First-principles data

When monoclinic ordered Ta$_{0.3}$Nb$_{0.7}$ [C2/m, no. 12] is calculated with DFT (PBEsol), the density of states within about 0.2 eV of the Fermi level is 1.408 states/eV per atom, the shear modulus (Hill average) is 45.33 GPa, the Young's modulus (Hill average) is 126.0 GPa, the Poisson's ratio (Hill average) is 0.390, the longitudinal speed of sound in a polycrystal is 4.712 km/s and the transverse speed of sound in a polycrystal is 2.004 km/s.

We ran HSE06 hybrid DFT on TaMn2Ga [P4/mmm] and found that its density of states within about 0.2 eV of the Fermi level is 0.387 states/eV per atom, its spin polarisation near the Fermi level is -2.09 % and its largest spin moment on one atom is 3.428 μB.

When monoclinic La$_{2}$CoAg [P2$_{1}$/m, no. 11] (-0.75% uniaxial strain along [010]) is calculated with DFT (PBEsol), the density of states within about 0.2 eV of the Fermi level is 0.759 states/eV per atom.

When orthorhombic SrMg$_{2}$Hg$_{6}$ [Immm, no. 71] (on the lattice of SrMg2Zn6) is calculated with HSE06 hybrid DFT, the density of states within about 0.2 eV of the Fermi level is 0.323 states/eV per atom.

When trigonal Ta$_{3}$TiC$_{2}$Pb$_{2}$ [P3m1, no. 156] is calculated with rMS-RPBEl, the density of states within about 0.2 eV of the Fermi level is 0.436 states/eV per atom.

When Sr2RuCuZn6 [C2/m] (+3% biaxial strain in the (001) plane, other dimensions held) is calculated with r2SCAN meta-GGA, the density of states within about 0.2 eV of the Fermi level is 0.374 states/eV per atom, the energy relative to the unstrained cell is 14.16 meV/atom and the mean in-plane stress, positive in tension is 3.389 GPa.

We ran r2SCAN+D3(BJ) on orthorhombic Si$_{2}$C$_{3}$ [Imma, no. 74] (on the lattice of Ge2C3) and found that its density of states within about 0.2 eV of the Fermi level is 0.267 states/eV per atom.

When hexagonal Mg$_{2}$RhAl [P6$_{3}$/mmc, no. 194] is calculated with DFT (PBEsol), the density of states within about 0.2 eV of the Fermi level is 0.562 states/eV per atom, the shear modulus (Hill average) is 39.40 GPa, the Young's modulus (Hill average) is 102.9 GPa, the elastic constant C11 is 159.8 GPa, the elastic constant C12 is 82.30 GPa and the elastic constant C13 is 58.48 GPa.

We ran r2SCAN meta-GGA on Sc2TiPd [P4/mmm] and found that its density of states within about 0.2 eV of the Fermi level is 1.135 states/eV per atom, its mean Fermi velocity is 2.576 10⁵ m/s, its shear modulus (Hill average) is 43.49 GPa, its Young's modulus (Hill average) is 113.1 GPa, its elastic constant C11 is 158.8 GPa and its elastic constant C12 is 61.79 GPa.

We ran DFT (PBEsol) on orthorhombic Mo$_{5}$Sn [Cmmm, no. 65] and found that its density of states within about 0.2 eV of the Fermi level is 0.912 states/eV per atom.

When full-Heusler TiRu$_{2}$Ga is calculated with DFT-LDA, the density of states within about 0.2 eV of the Fermi level is 0.865 states/eV per atom and the mean Fermi velocity is 3.420 10⁵ m/s.

When tetragonal RuRhCo$_{2}$Al$_{4}$ [I4/mmm, no. 139] is calculated with r2SCAN meta-GGA, the density of states within about 0.2 eV of the Fermi level is 0.240 states/eV per atom, the shear modulus (Hill average) is 135.5 GPa, the Young's modulus (Hill average) is 333.6 GPa, the elastic constant C11 is 387.9 GPa, the elastic constant C12 is 104.7 GPa and the elastic constant C13 is 124.2 GPa.

We ran LDA (VWN) on hexagonal SrAuAs [P$\bar{6}$m2, no. 187] (+1.2% biaxial strain in the (0001) plane) and found that its density of states within about 0.2 eV of the Fermi level is 0.219 states/eV per atom and its mean Fermi velocity is 3.690 10⁵ m/s.

We ran r2SCAN meta-GGA on monoclinic Ca$_{2}$Pd$_{2}$Sn$_{3}$Pb [Cm, no. 8] (on the lattice of Ca2Pd2Sn3Ge) and found that its density of states within about 0.2 eV of the Fermi level is 0.334 states/eV per atom.

When cubic TiMn$_{2}$Ga [Fm$\bar{3}$m, no. 225] (on the lattice of TiRu2Ga) is calculated with r2SCAN-L (remark: doubtful), the density of states within about 0.2 eV of the Fermi level is 0.539 states/eV per atom, the mean Fermi velocity is 2.328 10⁵ m/s, the spin polarisation near the Fermi level is -7.89 % and the largest spin moment on one atom is 2.254 μB.

We ran vdW-DF3-opt1 on tetragonal Ru$_{5}$Pt$_{4}$ [I4/mmm, no. 139] (+3% uniaxial strain along [110]) and found that its density of states within about 0.2 eV of the Fermi level is 0.908 states/eV per atom, its energy relative to the unstrained cell is 13.46 meV/atom and its uniaxial stress, positive in tension is 10.36 GPa.

When tetragonal Ag$_{3}$BiSe$_{4}$ [I$\bar{4}$2m, no. 121] is calculated with HSE06 hybrid DFT, the density of states within about 0.2 eV of the Fermi level is 0.206 states/eV per atom.

When trigonal SrMn$_{2}$Te$_{3}$ [P$\bar{3}$m1, no. 164] is calculated with optB88-vdW (remark: not the ground state), the density of states within about 0.2 eV of the Fermi level is 0.148 states/eV per atom, the spin polarisation near the Fermi level is 6.60 % and the largest spin moment on one atom is 4.605 μB.

When cubic ZrRuFeSn [F$\bar{4}$3m, no. 216] (on the lattice of ZrRuFeGe) is calculated with optPBE-vdW, the density of states within about 0.2 eV of the Fermi level is 0.142 states/eV per atom, the shear modulus (Hill average) is 124.7 GPa, the Young's modulus (Hill average) is 324.2 GPa, the elastic constant C11 is 427.9 GPa, the elastic constant C12 is 191.1 GPa and the elastic constant C44 is 129.1 GPa.

When TaTi3Bi2P2 [P3m1] is calculated with HSE06 hybrid DFT, the density of states within about 0.2 eV of the Fermi level is 0.331 states/eV per atom.

When Zn3Pt2Ga4 [C2/m] is calculated with optB88-vdW, the density of states within about 0.2 eV of the Fermi level is 0.301 states/eV per atom.

When rhombohedral titanium diselenide [R$\bar{3}$m, no. 166] (at 4 GPa) is calculated with DFT-LDA, the density of states within about 0.2 eV of the Fermi level is 0.361 states/eV per atom and the mean Fermi velocity is 4.355 10⁵ m/s.

We ran optPBE-vdW on Ti4GaAlN2 [P-6m2] and found that its density of states within about 0.2 eV of the Fermi level is 0.457 states/eV per atom.

We ran DFT (PBEsol) on tetragonal ZnCu$_{2}$Al$_{3}$ [P4/mmm, no. 123] and found that its density of states within about 0.2 eV of the Fermi level is 0.280 states/eV per atom.